Calculated properties

Calculations on the etch step (*O)3SiCl + HCl(g) → (*O)2SiCl2 + *OH (HCl breaking the Si-O back bond) on α-cristobalite SiO2(101) with 4.9 Cl per nm² (1.63 nm² cell) with rev-vdW-DF2//r²SCAN+rVV10 (remark: r2SCAN+rVV10 missed its lab check on barriers) yield an activation energy from the adsorbed state of 1.50 eV, a TS energy relative to isolated reactants of 1.33 eV, a backward activation energy Ea,b of 0.51 eV and an effective barrier (largest energy rise from an earlier to a later state along the pathway) of 1.50 eV.